Simulation summary

When the Al–N complex (Al(Ga)–N(i)) in wurtzite GaN (charge 0, spin 1/2, about C1 symmetry, nucleus: Ga with 4 N at 1.91 to 1.95 Å, 5.38 Å from the atom with the most spin) is calculated with HSE06 hybrid DFT (remark: the isotropic part lacks core polarization), the ⁶⁹Ga principal hyperfine coupling constant (smallest in magnitude) is 6.86 MHz, the gallium-69 hyperfine parameter along the principal axis of second-strongest coupling is 7.09 MHz and the principal value of A(⁶⁹Ga) with the greatest magnitude is 9.92 MHz.
When Ga-site Ir (Ir(Ga)) in monoclinic ZnGaInO4 in P2/m (Ga and Zn ordered in rows, charge +3, spin 1/2, about Cs symmetry, nucleus: Ga with 4 O at 1.85 to 1.94 Å, 3.24 Å from the atom with the most spin) is calculated with HSE06 hybrid DFT (remark: the isotropic part lacks core polarization), the ⁶⁹Ga principal hyperfine coupling constant (smallest in magnitude) is -2.63 MHz, the gallium-69 hyperfine parameter along the principal axis of second-strongest coupling is -3.39 MHz and the principal value of A(⁶⁹Ga) with the greatest magnitude is -3.62 MHz.